DFT results

## AgTe5 (No. 8)
r2SCAN+rVV10 results
average volume of silver atoms by Bader partitioning: 26.3 Å³
average volume of tellurium atoms by Bader partitioning: 35.8 Å³

## MnGa2O4 (I-4)
r2SCAN+U results
second-order elastic constant C11: 120 GPa
second-order elastic constant C12: 87.9 GPa
second-order elastic constant C13: 82.0 GPa
second-order elastic constant C33: 104 GPa
second-order elastic constant C44: 49.2 GPa
second-order elastic constant C66: 48.0 GPa

## ordered BaMg0.5Zn1.5Si2 (No. 115)
r2SCAN results
resistivity–mean free path product along the worst axis: 166 ×10⁻¹⁶ Ω m²

## In2Pd7Ba3 (No. 166)
r2SCAN results
remark: metallic, and in good metals electrons carry most of the heat
Pugh ratio (K/G): 2.78
longitudinal wave velocity: 3.60 km/s
shear-wave speed c_s: 1.78 km/s
mean sound speed: 1.99 km/s
Debye temp.: 212 K
minimum lattice thermal conductivity κ_min: 0.51 W/mK